Rh<sub>2</sub>Ga<sub>5</sub> (space group #15)
functional: BEEF-vdW
calculated band-gap energy: 0.00 eV

BaCaSrFeO<sub>6</sub> (space group #82)
functional: hybrid DFT (HSE06)
calculated band-gap energy: 0.00 eV

NbMo2SSe5 (space group Cm), sheet, 1 layer
functional: vdW-DF2
calculated band-gap energy: 0.00 eV

PtCoRh<sub>4</sub>Al<sub>6</sub> (space group #38)
functional: hybrid DFT (HSE06)
calculated band-gap energy: 0.00 eV